First-principles data

| Crystal | Space group | Case | Theory | Remark | Result |
|---|---|---|---|---|---|
| monoclinic HfO2 | - | B_i, most stable geometry for each charge state | r²SCAN | not checked against measurements | relaxation volume in charge state -1 with the Fermi level at the valence band maximum 4.2 Å^3; relaxation volume ΔV_rel of the -1 charge state, Fermi energy at the conduction band edge 3.4 Å^3; dΔE_f/dε for (001) in-plane biaxial strain (positive in tension), q = -1, εF = 0 at the VBM -222 meV/%; dE_f/dε (uniaxial stress ∥ [100], tensile ε > 0, q = -1, EF = E_VBM) -41 meV/% |
| diamond cubic Si | Fd-3m, no. 227 | Te_Si, most stable geometry for each charge state | DD-r2SCAN | - | relaxation volume in charge state 0 10.9 Å^3; slope of the defect formation energy versus biaxial strain in the (001) plane (tensile positive) for charge state 0 -85 meV/%; slope of defect formation energy vs. axial tensile strain, uniaxial stress in the [110] direction, q = 0 -40 meV/% |
| beta-Si3N4 | P63/m, no. 176 | C_Si–V_N complex, most stable geometry for each charge state | HSE | not checked against measurements | relaxation volume in charge state 0 -10.1 Å^3 |
| 3C-SiC | F-43m, no. 216 | Fe_Si, most stable geometry for each charge state | r²SCAN | not checked against measurements | relaxation volume in charge state 0 2.7 Å^3; slope of the defect formation energy versus biaxial strain in the (001) plane (tensile positive) for charge state 0 -51 meV/%; dE_f/dε for uniaxial stress ∥ [110] (ε > 0 in tension, q = 0, min. over orientations) -27 meV/%; rate of change of the formation energy with uniaxial-stress tensile strain along [110], q = 0, highest value over orientations -27 meV/% |
| α-Al2O3 | - | Cd_Al, most stable geometry for each charge state | r²SCAN | not checked against measurements | relaxation volume in charge state -1 with the Fermi level at the valence band maximum 12.3 Å^3; relaxation volume ΔV_rel of the -1 charge state, Fermi energy at the conduction band edge 4.4 Å^3; dΔE_f/dε for (001) in-plane biaxial strain (positive in tension), q = -1, εF = 0 at the VBM -450 meV/%; dE_f/dε (uniaxial stress ∥ [100], tensile ε > 0, q = -1, EF = E_VBM) -159 meV/% |
| wurtzite GaN | - | Hg_Ga, most stable geometry for each charge state | DD-r2SCAN | not checked against measurements | relaxation volume in charge state +1 with the Fermi level at the valence band maximum 10.7 Å^3; relaxation volume ΔV_rel of the +1 charge state, Fermi energy at the conduction band edge 16.7 Å^3; dΔE_f/dε for (001) in-plane biaxial strain (positive in tension), q = +1, εF = 0 at the VBM -269 meV/%; strain derivative of the defect formation energy for uniaxial stress along [100] (tensile strain positive), charge state +1, EF at the VBM, minimum over defect orientations -141 meV/%; formation energy change per unit tensile strain under [100] uniaxial stress, highest value over orientations, q = +1, EF at the valence band maximum -66 meV/% |
| diamond-cubic Ge | - | Co_Ge, most stable geometry for each charge state | DD-r2SCAN | - | relaxation volume in charge state -1 with the Fermi level at the valence band maximum -4.3 Å^3; relaxation volume ΔV_rel of the -1 charge state, Fermi energy at the conduction band edge -12.1 Å^3; dΔE_f/dε for (001) in-plane biaxial strain (positive in tension), q = -1, εF = 0 at the VBM 26 meV/%; strain derivative of the defect formation energy for uniaxial stress along [110] (tensile strain positive), charge state -1, EF at the VBM, minimum over defect orientations 13 meV/%; formation energy change per unit tensile strain under [110] uniaxial stress, highest value over orientations, q = -1, EF at the valence band maximum 13 meV/% |
| C54 TiSi2 | Fddd, no. 70 | Cd_Ti | GGA-PBEsol | not checked against measurements | defect relaxation volume 7.8 Å^3; strain derivative of the formation energy under tensile biaxial strain in the (001) plane -92 meV/%; formation energy change per unit tensile strain under [100] uniaxial stress -15 meV/% |
| Nb | Im-3m | B on Nb's site | r²SCAN | - | relaxation volume in a 216-site supercell -11.6 Å^3; minimum interatomic distance between the defect atom and Nb 2.51 Å; off-center displacement of the B defect atom 0.34 Å; Q_Bader(B), defect atom -1.25 e |
| monoclinic ZrO2 | P21/c, no. 14 | Fe_Zr, most stable geometry for each charge state | DD-r2SCAN | not checked against measurements | relaxation volume in charge state -1 with the Fermi level at the valence band maximum -1.5 Å^3; relaxation volume ΔV_rel of the -1 charge state, Fermi energy at the conduction band edge -1.8 Å^3 |
| InGaZnO4 | P2/m, no. 10 | F_O–N_O complex, cation-ordered structure, lowest-energy configuration for each charge state | HSE | the pair may not be bound; not checked against measurements | relaxation volume in charge state +3 with the Fermi level at the valence band maximum 20.0 Å^3; relaxation volume ΔV_rel of the +3 charge state, Fermi energy at the conduction band edge 31.1 Å^3 |
| rock salt TiN | - | O_N | GGA-PBEsol | not checked against measurements | defect relaxation volume 0.8 Å^3; strain derivative of the formation energy under tensile biaxial strain in the (001) plane -25 meV/%; formation energy change per unit tensile strain under [100] uniaxial stress -10 meV/% |